First-principles data

Compound	Symmetry	Case	Functional	Result
chromium(III) nitride (CrN)	Fm-3m	keeping the NbN lattice	PBE	mean NN distance 2.205 Å; average distance from the Cr site to its 6 nearest neighbors 2.205 Å
In3AuSn	Cm	+2.4% equibiaxial strain in (001), other strain components zero	PBEsol	mean NN distance 3.037 Å; shortest Sn–neighbor distance in the first coordination shell 3.139 Å; longest center-to-vertex distance in the Sn coordination polyhedron 3.581 Å
Sr2SbH	P4/mmm	keeping the Sr2SbF lattice	PBEsol	mean NN distance 2.765 Å; average distance from the H site to its 4 nearest neighbors 2.564 Å
cerium(IV) germanate (CeGeO4)	C2/c	keeping the CeHfO4 lattice	PBEsol	mean NN distance 1.887 Å; average distance from the Ge site to its 6 nearest neighbors 2.118 Å
LiAlHf2O6	Pmm2	on the lattice of LiAlTi2O6	r²SCAN	mean NN distance 1.868 Å; average distance from the Hf site to its 4 nearest neighbors 1.938 Å
wurtzite AlN	P63mc	+1% biaxial strain in the (10-10) plane, other dimensions held	PBE	mean NN distance 1.911 Å; shortest Al–neighbor distance in the first coordination shell 1.911 Å; longest center-to-vertex distance in the Al coordination polyhedron 1.928 Å
Nb3VC2N2	Cm	+2% uniaxial deformation along [001], cell otherwise fixed	PBEsol	mean NN distance 2.163 Å; shortest C–neighbor distance in the first coordination shell 2.166 Å; longest center-to-vertex distance in the C coordination polyhedron 2.365 Å
NbMoN2	P-3m1	-4.5% uniaxial deformation along [0001], cell otherwise fixed	r²SCAN	mean NN distance 2.154 Å; shortest Nb–neighbor distance in the first coordination shell 2.175 Å; longest center-to-vertex distance in the Nb coordination polyhedron 2.175 Å
SnTiS2Te2	Pm	keeping the SnGeS2Te2 lattice	PBE+D3(BJ)	mean NN distance 2.539 Å; average distance from the Ti site to its 3 nearest neighbors 2.396 Å
SnCdTe2	C2/m	keeping the SnGeTe2 lattice	PBEsol	mean NN distance 3.028 Å; average distance from the Cd site to its 6 nearest neighbors 3.004 Å
NbMo	Cmmm	+3% equibiaxial strain in (100), other strain components zero	PBEsol	mean NN distance 2.807 Å; shortest Nb–neighbor distance in the first coordination shell 2.807 Å; longest center-to-vertex distance in the Nb coordination polyhedron 2.835 Å
Sr2HfTiO6	P4/mmm	+1.5% uniaxial deformation along [110], cell otherwise fixed	PBEsol	mean NN distance 2.149 Å; shortest Hf–neighbor distance in the first coordination shell 2.016 Å; longest center-to-vertex distance in the Hf coordination polyhedron 2.083 Å
α-trisilicon tetranitride	-	shear strain of +1.8% between the [0001] and [1-100] directions	PBEsol	mean NN distance 1.737 Å; shortest N–neighbor distance in the first coordination shell 1.727 Å; longest center-to-vertex distance in the N coordination polyhedron 1.762 Å
MgSnO2	P21/m	+1.2% shear strain between [001] and [010]	r2SCAN+D3(BJ)	mean NN distance 2.022 Å; shortest Mg–neighbor distance in the first coordination shell 1.979 Å; longest center-to-vertex distance in the Mg coordination polyhedron 2.004 Å
ZrHfSiGe	Pmm2	keeping the ZrTiSiGe lattice	r²SCAN	mean NN distance 2.667 Å; average distance from the Hf site to its 12 nearest neighbors 2.922 Å
In2SeS	-	two-dimensional structure, strained +3% along both in-plane axes	PBEsol	mean NN distance 2.587 Å; thickness between the outermost atoms 5.301 Å; shortest Se–neighbor distance in the first coordination shell 2.655 Å; longest center-to-vertex distance in the Se coordination polyhedron 2.675 Å
ReMoS4	P-3m1	keeping the TaMoS4 lattice	PBE+D3(BJ)	mean NN distance 2.406 Å; average distance from the Re site to its 6 nearest neighbors 2.396 Å
boron nitride (BN)	P6_3/mmc	+3.6% equibiaxial strain in (0001), other strain components zero	rVV10	mean NN distance 1.505 Å; shortest B–neighbor distance in the first coordination shell 1.505 Å; longest center-to-vertex distance in the B coordination polyhedron 1.505 Å
Ti2PdSi3	C222	on the lattice of Ti2GeSi3	PBE	mean NN distance 2.544 Å; average distance from the Pd site to its 10 nearest neighbors 2.722 Å
Mg2CdZnS4	Pm	on the lattice of Mg2CdZnSe4	PBE	mean NN distance 2.543 Å; average distance from the S site to its 4 nearest neighbors 2.591 Å
SiGe3C4	P-43m	+3% equibiaxial strain in (111), other strain components zero	PBEsol	mean NN distance 1.953 Å; shortest C–neighbor distance in the first coordination shell 1.913 Å; longest center-to-vertex distance in the C coordination polyhedron 2.021 Å
tetratantalum hafnium pentacarbide (HfTa4C5)	C2/m	shear strain of +3% between the [010] and [001] directions	PBEsol	mean NN distance 2.202 Å; shortest C–neighbor distance in the first coordination shell 2.196 Å; longest center-to-vertex distance in the C coordination polyhedron 2.291 Å
Ni8PI	P-4	keeping the Pd8PI lattice	PBE	mean NN distance 2.320 Å; mean radius of the first coordination shell around the nickel site 2.276 Å
KNi2Se2	I4/mmm	+2.4% biaxial strain in the (001) plane, other dimensions held	PBEsol	mean NN distance 2.568 Å; shortest Se–neighbor distance in the first coordination shell 2.360 Å; longest center-to-vertex distance in the Se coordination polyhedron 2.360 Å